orthorhombic La$_{2}$Ti$_{2}$O$_{7}$ [Cmc2$_{1}$], shear strain of +3.6% between the [010] and [100] directions; PBE (remark: doubtful); hole mass (harmonic mean over directions): 4.391 m_e
In$_{2}$NP [P3m1]; PBE; density: 5.431 g/cm³; mean distance to the nearest neighbour: 2.296 Å; lattice constant a: 3.878 Å; lattice constant c: 6.447 Å; mean distance from the In site to its first shell of neighbours: 2.344 Å
SrTi$_{2}$GeO$_{6}$ [P4/mmm]; PBEsol (remark: without LO-TO splitting); top optical phonon: 775 cm-1
HfZrO$_{4}$ [P2$_{1}$/m], +2.4% biaxial strain parallel to (010); LDA (VWN); calculated smallest direct gap: 4.182 eV